Calculated properties

[HSE] interstitial oxygen in amorphous indium gallium oxide (In:Ga = 1:2), local structure when q = 0: peroxide unit, one O bound to Ga/In at 1.93/2.58 Å, the other to In/In at 2.09/2.22 Å (remark: a learned potential made the glass; not checked against measurements, and a related check on crystals missed; the RPA puts such levels lower in energy; one site in one model): transition level below conduction band (0/-2) = 1.02 eV
[r²SCAN on r²SCAN+rVV10 geometries] adsorbate-free Rh (111) facet, O atom (bonded to C and Si) of intact adsorbed Si(OEt)4, adsorbed at a surface density of 1.01 × 10¹⁴ per cm² (remark: the hole is probably overscreened in this small cell; a charge-transfer final state, so the main line may lie higher): Bader charge of O (with the core hole, counting its charge) = -0.80 e, adsorbate's gain of Bader electrons with the core hole (which overstates the charge transfer) = 0.50
[PBEsol on HSE06 geometries] α-quartz SiO2 (space group P3221), Mg on Si's site next to interstitial F, charge -2, spin 1/2, about C1 symmetry: net spin on all the F atoms = 0.14 electrons, net spin on all the Mg atoms = 0.00 electrons, net spin on all the O atoms = 0.87 electrons, net spin on all the Si atoms = -0.01 electrons
[GGA-PBEsol] Ag5Ba (space group P6/mmm, no. 191) (remark: not checked against measurements): ballistic conductance per area (across the (0001) plane) = 0.660 ×10¹⁵ S/m², ballistic conductance per area (across the (10-10) plane) = 0.407 ×10¹⁵ S/m², ballistic conductance per area (across the (11-20) plane) = 0.422 ×10¹⁵ S/m², ballistic conductance per area (across the (10-11) plane) = 0.596 ×10¹⁵ S/m², ballistic conductance per area (mean over all planes) = 0.521 ×10¹⁵ S/m²